Within r2SCAN+rVV10, the etch step (*O)3SiCl + HCl(g) + H2O(g) → (*O)2SiCl2 + *OH + H2O(g) (HCl breaking the Si-O back bond, with H2O as the proton's relay) on SiO₂ (amorphous, OH surface density 4.1/nm²) (at the Si that starts bonded to O at 1.60, O at 1.62, O at 1.64 and Cl at 2.04 Å, whose 1.64 Å bond breaks, 1.45 nm² cell) (remark: one patch of a glass that a learned potential made; one site of one small amorphous model; the reference surface relaxed to a lower form; the surface is metastable, as it has a lower form) is found to have a vacuum-aligned highest occupied level of the product slab, free of gaseous products of -8.29 eV, a lowest unoccupied orbital energy ε_LUMO of the slab relative to E_vac (post-step, any volatile product removed) of -2.09 eV and a change in outward dipole moment per cell after the reaction step and removal of any gaseous product, relative to the surface before the step of -0.04 e Å.
Within r2SCAN+rVV10, the reaction Ga(CH3)3(g) → Ga(CH3)2* + CH3* (dissociative adsorption; Ga(CH3)2 goes to the Si rest atom and CH3 to the Si adatom) at an adatom and the nearest rest atom (bare Si and bare Si) on clean Si(111)-2×2 with adatoms (1.54 nm² cell) (remark: its k-points omit Γ, so the gap may be too wide) is found to have a position of the slab's highest filled level on the vacuum scale prior to the reaction step of -5.13 eV and a position of the initial slab's lowest empty electronic state relative to E_vac of -4.34 eV.
The etch step (*N)2(*NH)SiH + HF(g) → (*N)2(*NH)SiF + H2(g) (HF replacing H) on β-Si3N4(0001) with 6.0 NH2 and 6.0 NH per nm² (1.50 nm² cell) was studied in r2SCAN+rVV10, where its vacuum-aligned highest occupied level of the product slab, free of gaseous products equals -4.42 eV, its lowest unoccupied orbital energy ε_LUMO of the slab relative to E_vac (post-step, any volatile product removed) equals -0.56 eV and its change in outward dipole moment per cell after the reaction step and removal of any gaseous product, relative to the surface before the step equals -0.07 e Å.